Calculated properties

When Li3MgZn6Al2 [R3m] is calculated with MACE-MPA-0 (machine-learned potential), the bulk modulus B<sub>0</sub> is 47 GPa.

When TiZn2Ge [P4/mmm] is calculated with PBEsol, the bulk modulus B<sub>0</sub> is 119 GPa.

We ran PBEsol on monoclinic Ca<sub>6</sub>Se<sub>4</sub>S [C2, No. 5] and found that its bulk modulus B<sub>0</sub> is 46 GPa.

When monoclinic Ir<sub>2</sub>Cu<sub>2</sub>Pt [C2/m, No. 12] is calculated with PET-OMat-S (machine-learned potential), the bulk modulus B<sub>0</sub> is 226 GPa.